r2SCAN+rVV10 gives the reaction O-H* + HfCp2Me2 → O-Hf(C5H5)2Me* + CH4 (first ligand exchange) on hydroxylated α-cristobalite SiO2(101) with 4.9 single silanols per nm² (1.63 nm² cell) a zero-point correction to Ea from the adsorbed state of -0.03 eV, a ZPE correction to the transition state energy, referenced to the separated reactants of -0.03 eV, a zero-point vibrational energy (ZPVE) correction to the adsorption energy of the reactant before it reacts of 0.00 eV and a ΔZPE of reaction (separated reactants → separated products) of -0.02 eV.
r2SCAN+rVV10 gives the etch step (*Ge)SiCl3 + Cl(g) → *Ge• + SiCl4(g) (Cl• breaking the last Si-Ge back bond, from the Si side; once the site has reacted with 2 Cl2; Ge in place of three of the site's Si neighbours) on silicon (100)-(2×1) with a single chlorine on each dimer atom (1.18 nm² cell) (remark: includes the strain of a crowded layer) a zero-point vibrational energy correction to the barrier from the adsorbed state of -0.01 eV.
r2SCAN+rVV10 predicts that the etch step (*Si)GeF3 + *Si-F → *Si + *Si + GeF4(g) (GeF4 leaving, with a neighbour's F; once the site has reacted with 2 F2) on Si0.5Ge0.5(100)(2×1) with one F per dimer atom (at a site where one Ge atom starts bonded to F at 1.70, F at 1.74, F at 1.75, Si at 2.38 Å, 1.22 nm² cell) (remark: one random arrangement of the alloy; other bonds change too; the saddle covers only a later part of the step) has a zero-point energy correction to the barrier height of -0.05 eV.